DFT-PBEsol predicts that a (010)-oriented surface of monoclinic cobalt pyrovanadate [C2/m] (4.2 Å thick film) has a surface energy γ of 0.63 J/m^2.
optPBE-vdW predicts that a (001)-oriented surface of orthorhombic ScPtAl [Pnma] (11.3 Å thick film) (remark: doubtful: it includes the strain energy of another functional's geometry) has a surface energy γ of 1.67 J/m^2.
DFT-PBEsol gives a (110)-oriented surface of tetragonal Y<sub>4</sub>AgZn [P4/mmm] (5.0 Å thick film) a surface energy γ of 1.03 J/m^2.
PET-OMAD-S (machine-learned potential) gives the (001) surface of Ru2Si [C2/m] (16.2 Å film) a surface energy γ of 2.55 J/m^2.